DFT results

We ran r²SCAN+U on AgNiInF₆ in P3̄1c, no. 163 and found that its heat of formation is -2.25 eV/atom.
When La₂Zn₃Si in Fmmm, no. 69 is calculated with r2SCAN, the mean atomic volume is 22.7 Å3/atom.
When Ni2ZnGe2 in P-3m1 is calculated with r2SCAN, the (ρλ)_max (worst transport axis) is 17.1 ×10⁻¹⁶ Ω m².
When ZrCrCo in Amm2 is calculated with r2SCAN, the heat of formation is -0.03 eV/atom.